Computed values

When an ultrathin sheet of ordered W0.5Mo0.5Se2 (uniaxial Δa/a0 = +2.4% at fixed transverse dimensions, with a the shortest lattice vector) is calculated with GFN1-xTB (tight binding), the softest optical mode frequency at q = 0 (negative if unstable) is 85.11 1/cm. We ran GFN1-xTB (tight binding) on Ag3CuI4 [R-3m] and found that its softest optical mode frequency at q = 0 (negative if unstable) is 38.32 1/cm. We ran PET-OMat-S (machine-learned potential) on Ni3In2PBr [R3m] and found that its softest optical mode frequency at q = 0 (negative if unstable) is 79.45 1/cm. When Hf2Ti5N7 [Immm] is calculated with PET-OMAD-S (machine-learned potential), the softest optical mode frequency at q = 0 (negative if unstable) is 103.6 1/cm. When ordered Ga0.8Al0.2P [Cm] is calculated with SevenNet-0 (machine-learned potential), the softest optical mode frequency at q = 0 (negative if unstable) is 82.68 1/cm. When 4H diamond (C) [P63/mmc] (+1.6% uniaxial strain along [0001], other dimensions held) is calculated with PBEsol, the softest optical mode frequency at q = 0 (negative if unstable) is 386.4 1/cm, the relative permittivity εr (electronic contribution, averaged over directions) is 5.907, the direction-averaged n(0) is 2.430 and the double refraction (ne − no) is 0.086. Measurements on unstrained C (4-coordinated C) find a refractive index of 2.42 (at 589 nm). Measurements on unstrained C (diamond, Fd-3m) find an electronic permittivity of 5.66. Measurements on unstrained C (graphite, P63/mmc) find a size of the birefringence of 0.5 (single crystal). We ran PET-OMat-S (machine-learned potential) on an ultrathin sheet of BiSbS3 (biaxial in-plane strain ε = +1.6%) and found that its softest optical mode frequency at q = 0 (negative if unstable) is 38.95 1/cm. We ran CHGNet 0.3.0 (machine-learned potential) on Pt3TeO6 [R3] (remark: doubtful: it relaxed to a cell whose proportions differ from the given one's by over 8%) and found that its softest optical mode frequency at q = 0 (negative if unstable) is 85.30 1/cm. We ran PET-OMat-S (machine-learned potential) on Hf2ZrNbSi4 [Pmm2] and found that its softest optical mode frequency at q = 0 (negative if unstable) is -51.44 1/cm. We ran PBE on ordered Si0.5Ge0.5 [Ama2] (sheared by +4.5% between the [001] and [010] axes) and found that its softest optical mode frequency at q = 0 (negative if unstable) is 66.34 1/cm. When NaBiS2 (sodium bismuth sulfide) [R-3m] (at 1.5 GPa) is calculated with PBEsol, the softest optical mode frequency at q = 0 (negative if unstable) is 98.07 1/cm and the relative permittivity εr (electronic contribution, averaged over directions) is 8.726. When CsPtGe3 [I4mm] is calculated with PET-OMat-S (machine-learned potential), the softest optical mode frequency at q = 0 (negative if unstable) is 84.54 1/cm.